First-principles data

crystal  space group  system  theory  remark  result
V8Co  I4/mmm  neutral Co on the vanadium site (Co_V) (next to 1 Co and 13 V), 27 atoms per supercell  GGA-PBEsol  -  DOS within ~0.4 eV of E_F 1.083 states/eV per atom
Zr3FeAl3Si2  P31m  neutral Fe on the Zr site (Fe_Zr), 27 atoms per supercell  LAK  doubtful: the cells may be in different spin or electronic states, so their differences needn't come from the stated change  DOS within ~0.4 eV of E_F 0.443 states/eV per atom; spin polarization P close to the Fermi level 1.40 %; total spin magnetic moment of the cell 6.436 Bohr magnetons
La3NiIr2Zn3  P-62m  -  LAK  -  DOS within ~0.4 eV of E_F 0.547 states/eV per atom
ruthenium monoboride  P-6m2  Ni on the Ru site (Ni_Ru), 1/18 substitution  HSE  -  DOS within ~0.4 eV of E_F 0.227 states/eV per atom